[perturbation theory (r²SCAN)] 2H-SnS2: high-frequency dielectric constant used as input to AMSET = 6.7